DFT results

Ca(pyrazine)[Pt(CN)4] was studied in PBE-D4, where its binding of SO2 equals 62.6 kJ/mol, its binding of N2O equals 31.6 kJ/mol, its density equals 1.44 g/cm³ and its largest sphere that passes equals 3.3 Å.